First-principles data

Within r2SCAN, intermetallic CoNi5Cu2 (I4/mmm) is found to have a calculated E_gap of 0.00 eV.
intermetallic Ru3Ir7 (C2/m) was studied in r2SCAN, where its 4d-projected local density of states at the Fermi level per eV per ruthenium atom equals 1.02 and its 5d-projected local density of states at the Fermi level per eV per iridium atom equals 0.68.
Within HSE06, the yttrium chromium titanium oxide YCrTiO6 (Cc) is found to have a calculated direct band gap of 2.35 eV.
Cu2NiGeO4 (Fmm2) was studied in r2SCAN+U, where its ħω_p equals 0.88 eV, its square root of the mean-square Fermi velocity equals 1.65 ×10⁵ m/s, its resistivity–mean free path product (ρλ) equals 158 ×10⁻¹⁶ Ω m², its smallest principal plasma frequency equals 0.80 eV, its largest principal plasma frequency equals 0.97 eV and its product of bulk resistivity and mean free path (ρ_0λ) along the optimal axis equals 114 ×10⁻¹⁶ Ω m².
intermetallic Mo3Cr (Cmmm) was studied in r2SCAN, where its imaginary part of the interband dielectric function at 0.5 eV equals 66, its imaginary part of the interband dielectric function at 0.75 eV equals 56, its imaginary part of the interband dielectric function at 1 eV equals 68, its imaginary part of the interband dielectric function at 1.25 eV equals 59, its imaginary part of the interband dielectric function at 1.5 eV equals 43 and its imaginary part of the interband dielectric function at 2 eV equals 30.
Within HSE06, CaCr(PO4)2 (P-3) is found to have a calculated E_gap of 1.79 eV.
Ca3Be6(B3O10)(BO3)2F (P6_3/m) was studied in r2SCAN, where its ΔE_f equals -3.02 eV/atom.
Within r2SCAN+rVV10, C11H11NO2 (P21) is found to have a single-crystal elastic constant C11 of 19.9 GPa, a single-crystal elastic constant C12 of 8.8 GPa, a single-crystal elastic constant C13 of 10.7 GPa, a single-crystal elastic constant C22 of 20.5 GPa, a single-crystal elastic constant C23 of 10.2 GPa and a single-crystal elastic constant C33 of 19.6 GPa.
Within r2SCAN, GaAl3P4 (P-43m) is found to have an average net Bader charge per Ga atom of 0.92 e, an average net Bader charge per Al atom of 2.19 e and an average net Bader charge per P atom of -1.87 e.
intermetallic TiAu4Al (C2/m) was studied in r2SCAN, where its unscreened Drude plasma energy equals 2.65 eV, its smallest eigenvalue of the unscreened plasma frequency tensor equals 1.77 eV, its lowest volume plasmon energy E_p equals 11.77 eV, its absorptance averaged over the solar spectrum in the opaque limit equals 45 %, its T_lum (film thickness 10 nm) equals 19 % and its width of the hyperbolic region equals 0.02 eV.
Within r2SCAN, intermetallic Sr2Cu5Zn4 (Fmmm) is found to have a Bader volume averaged over Sr sites of 18.9 Å^3, a Bader volume averaged over Cu sites of 17.8 Å^3 and a Bader volume averaged over Zn sites of 17.5 Å^3.
Within r2SCAN+U, the sodium strontium chromium fluoride NaSrCrF6 (P2_1/c) is found to have a ΔE_f of -3.48 eV/atom.